Calculated properties

- W₄Nb (space group I4/mmm, No. 139), (110) slab, 9.0 Å film: MACE-MPA-0 (machine-learned potential) surface energy per unit area 3.07 J/m^2
- MgSr₂H₆ (space group P3̄m1, No. 164), (101̄0) slab, 18.7 Å film: PBE0@PBE theoretical bandgap 3.15 eV
- W3Ge2Si4 (space group C2/m): rev-vdW-DF2 D(E) averaged from about 0.4 eV below to about 0.4 eV above E_F 0.175 states/eV per atom
- Ge₂PbC₃ (space group P3m1, No. 156), neutral Ge monovacancy (VGe) (site 2 of 2), 24-atom cell: DFT-r2SCAN average outward movement of the atoms coordinating the defect site 0.110 Å, maximum host-atom displacement 0.295 Å
- α-quartz GeO₂ (space group P3₂21, No. 154), (0001) slab, 9.6 Å film: rigid-ion Morse (force field) surface energy per unit area 1.22 J/m^2
- beta-TiCl3 (space group P63/mcm), neutral Ti interstitial, 24-atom cell: PBE+D3(BJ) D(E) averaged from about 0.4 eV below to about 0.4 eV above E_F 0.611 states/eV per atom, total spin moment per cell 5.053 Bohr magnetons, largest local magnetic moment (spin contribution) 1.367 Bohr magnetons
- AlGa₂P₂As (space group P3m1, No. 156): HSE06@PBE theoretical width of the largest electronic gap close to E_F 2.137 eV, theoretical HOMO-LUMO gap 2.137 eV
- ZrHfO₄ (space group P2₁/m, No. 11): HSE06@PBE theoretical width of the largest electronic gap close to E_F 6.237 eV, theoretical HOMO-LUMO gap 6.237 eV